Calculated properties

F6 K1 Rb1 U1 (P-31c, #163) by HSE06 hybrid DFT → computed band gap 3.64 eV
Au3 Ca5 (P6_3/mcm, #193) by r2SCAN meta-GGA → plasma frequency ωp 3.14 eV, rms Fermi velocity ⟨v_F²⟩^(1/2) 4.10 ×10⁵ m/s, ρ·λ 23.3 ×10⁻¹⁶ Ω m², lowest Drude plasma frequency 2.98 eV, maximum plasma frequency 3.45 eV, ρ0λ along the best axis 18.6 ×10⁻¹⁶ Ω m²
Co2 Sb1 Te3 (Pm, #6) by r2SCAN meta-GGA → Co 3d contribution to N(EF) in states per eV per Co atom 0.42, Sb 5s contribution to N(EF) in states per eV per Sb atom 0.059, Sb 5p contribution to N(EF) in states per eV per Sb atom 0.17, Te 5s contribution to N(EF) in states per eV per Te atom 0.028, Te 5p contribution to N(EF) in states per eV per Te atom 0.23
Rb3 Se2 Te1 (P-62m, #189) by r2SCAN+rVV10 → mean atoms-in-molecules (AIM) basin volume for Rb 30.9 Å³, mean atoms-in-molecules (AIM) basin volume for Te 53.4 Å³, mean atoms-in-molecules (AIM) basin volume for Se 43.8 Å³
Bi3 La1 Zr1 (Pbcm, #57) by r2SCAN+rVV10 → average volume per atom 30.3 Å³/atom
Y2IrPd3In2 (P3m1) by r2SCAN meta-GGA → average volume per atom 20.0 Å³/atom
C13H9ClOS (P21) by r2SCAN+rVV10 → carbon 2p occupation number per atom 2.8, band center ε_2p − E_VBM of occupied C states -4.79 eV, hydrogen 1s occupation number per atom 0.7, band center ε_1s − E_VBM of occupied H states -6.06 eV, oxygen 2p occupation number per atom 4.6, band center ε_2p − E_VBM of occupied O states -3.05 eV
Ba1 C8 N8 Pt2 Rb2 (P4/mmm, #123) by r2SCAN meta-GGA → average QTAIM charge of Rb 0.90 e, average QTAIM charge of Ba 1.74 e, average QTAIM charge of Pt 0.63 e, average QTAIM charge of C 0.85 e, average QTAIM charge of N -1.45 e
TlMnBrCl2 (P4/mmm) by r2SCAN+U+rVV10 → magnitude of the Mn spin magnetic moment with spin-orbit coupling 4.41 μB
Ba2 In13 Ir4 (Cmc2_1, #36) by r2SCAN meta-GGA → shear modulus 38.7 GPa, E 99.6 GPa, Poisson's ratio σ 0.29, ρ 9.30 g/cm3, bulk modulus 77.3 GPa, A^U 0.09
Au1 C2 Hf4 (Cmcm, #63) by r2SCAN meta-GGA → width of the hyperbolic frequency range 0.00 eV, mean ε2 over 800–2500 nm (interband only, no Drude term) 29
Ba2Cu2O3 (C2/m) by r2SCAN meta-GGA → effective hole mass along a direction tilted 14° from the c axis 3.6 m_0, hole effective mass along the b axis 8.1 m_0, hole effective mass at 14° from the a* axis 15 m_0
Cr2 Ni6 Pd1 (C2/m, #12) by r2SCAN meta-GGA → average volume per atom 11.5 Å³/atom
Na3Li3MnI8 (R-3m) by r2SCAN+U+rVV10 → Curie–Weiss θ -5.9 K
CaMnSbO6 (P-31c) by r2SCAN+U → Mn atomic magnetic moment μ(Mn) 2.53 μB, O atomic magnetic moment μ(O) -0.14 μB
BaLa2MnN4 (Cmcm) by r2SCAN meta-GGA (remark: metallic, and in good metals electrons carry most of the heat) → B/G 2.16, longitudinal speed of sound 5.13 km/s, transverse sound velocity 2.74 km/s, mean sound velocity vm 3.06 km/s, Debye characteristic temperature 350 K, amorphous limit of the lattice thermal conductivity 0.87 W/(m K)
Br2 Cd1 H2 Se1 (Cmc2_1, #36) by r2SCAN+SOC → r2SCAN-calculated gap including spin-orbit effects 3.32 eV
Sr(IO3)2·H2O (C2/c, #15) by r2SCAN meta-GGA → effective mass of electrons 0.96 m_0
I6 Ru1 Zr1 (P31m, #157) by r2SCAN+rVV10 → enthalpy of formation -0.72 eV per atom
Zr6MoRh5 (Cmmm) by r2SCAN meta-GGA → abs. cross section per particle volume (small sphere in water, 400–700 nm) 14 μm²/μm³, abs. cross section per particle volume (small sphere in water, 700–1350 nm) 5.2 μm²/μm³
Ba3 C3 N3 Ru1 (P6_3/m, #176) by r2SCAN meta-GGA → magnitude of e²qQ/h at the Ru site 302 MHz, highest nuclear quadrupole resonance frequency of ruthenium 90.6 MHz, C-site Vzz -5.23 ×10²¹ V/m², η of the EFG at C 0.03, N-site Vzz -4.05 ×10²¹ V/m², η of the EFG at N 0.18
CoH4C6O3 (P-1, #2) by r2SCAN+rVV10 → average QTAIM charge of Co 0.70 e, average QTAIM charge of H 0.07 e, average QTAIM charge of C 0.44 e, average QTAIM charge of O -1.21 e
Co1 Ga2 Ru1 (P4/mmm, #123) by r2SCAN meta-GGA → interband part of Im ε(ω) at a photon energy of 0.5 eV 54, interband part of Im ε(ω) at a photon energy of 0.75 eV 34, interband part of Im ε(ω) at a photon energy of 1 eV 22, interband part of Im ε(ω) at a photon energy of 1.25 eV 21, interband part of Im ε(ω) at a photon energy of 1.5 eV 21, interband part of Im ε(ω) at a photon energy of 2 eV 19
NaAg2RhCl8 (P-1) by r2SCAN+rVV10 → magnetic moment 0.00 Bohr magnetons per atom